We ran r²SCAN on interstitial F in MnFe7 in I4/mmm and found that its ΔV_rel(F_i) is 14.1 Å^3 and its net cell magnetic moment change ΔM for one added F atom is 1.71 Bohr magnetons.
When CdZn2O3 in Cmc2_1 is calculated with r²SCAN, the mean atomic volume is 13.1 Å3/atom.
When Cu2HgSnTeS3 in Cm is calculated with HSE, the theoretical minimum direct band gap is 0.63 eV, the crystallographic density D_x is 5.89 g/cc and the decomposition energy ΔE_d (compound minus competing phases) is 50 meV atom⁻¹.
We ran RPBE on Li4Ho3Sn4(011) in Immm and found that its E_ads(C) from RPBE is 2.53 eV.
We ran r²SCAN+rVV10 on Cd5SeS4 in R3m and found that its elastic shear modulus is 16 GPa and its E-modulus is 43 GPa.
We ran r²SCAN+rVV10 on CaCuSn3 in I4mm and found that its mean atomic volume is 24.7 Å3/atom.
We ran r²SCAN, averaged at 300 K, over all directions on Mg2Si5N8 in Cc and found that its average hole effective mass is 2.67 m_0.
When HgAu2SnTe2Se2(001) in C2 is calculated with r²SCAN+rVV10, the semi-local DFT electron affinity (EA) is 4.24 eV and the semilocal ionization energy is 5.38 eV.
When a neutral O vacancy in Sr3In2(AsO4)4 in P2_1/c (O-rich) is calculated with HSE, the defect formation enthalpy ΔH_f is 2.34 eV.
We ran r²SCAN+U on SrFe2O6 in P-31m and found that its enthalpy of formation is -1.62 eV per atom.
We ran r²SCAN+rVV10 on LiH9C5O2 in P21/c and found that its bulk elastic modulus is 13 GPa.
When Zn2GeS4(001) in I-4 is calculated with r²SCAN (remark: on (001), next to S and Zn), the ΔE‡_diss from H2(g) (r²SCAN) is 0.289 eV, the ΔE‡_diss(H2*, r²SCAN) is 0.36 eV and the DFT-r2SCAN transition-state energy for bond cleavage in H2 is 0.29 eV.